Computed values

Hf$_{2}$V$_{2}$S$_{3}$Se$_{5}$, two-dimensional structure; LDA; electronic density of states near the Fermi level (within about 0.2 eV) 0.438 states/eV per atom; spin polarisation of the electronic states near the Fermi level 12.60 %; largest atomic spin magnetic moment 0.750 μ_B